r²SCAN predicts that BiSb3O8 in C2 has a mean separation ⟨d⟩ between bismuth and its 4 closest neighbors of 2.254 Å and a mean separation ⟨d⟩ between antimony and its 4 closest neighbors of 2.024 Å.

r²SCAN predicts that Bi2SnGaZnSb in Imm2, no. 44 has a mean separation ⟨d⟩ between bismuth and its 4 closest neighbors of 2.832 Å.

r²SCAN gives BiBa2SbO5 in P21, no. 4 a mean separation ⟨d⟩ between bismuth and its 4 closest neighbors of 2.227 Å and a mean separation ⟨d⟩ between antimony and its 4 closest neighbors of 2.108 Å.

r²SCAN predicts that Mg2Ge2PBi3 in C2 has a mean separation ⟨d⟩ between bismuth and its 4 closest neighbors of 2.822 Å.

r²SCAN gives B5P2AsBiSb in P1 a mean separation ⟨d⟩ between bismuth and its 4 closest neighbors of 2.329 Å.

r²SCAN gives BiPb2Zn2AsSb2 in P1, no. 1 a mean separation ⟨d⟩ between bismuth and its 4 closest neighbors of 2.861 Å.

r²SCAN+D3(BJ) gives Bi2MgF8 in C2/m, no. 12 a mean separation ⟨d⟩ between bismuth and its 4 closest neighbors of 2.256 Å.

r²SCAN gives ordered Ga0.6Al0.4Bi in C2, no. 5 a mean separation ⟨d⟩ between bismuth and its 4 closest neighbors of 2.754 Å.

r²SCAN gives B5P2AsBi2 in C2, no. 5 a mean separation ⟨d⟩ between bismuth and its 4 closest neighbors of 2.336 Å.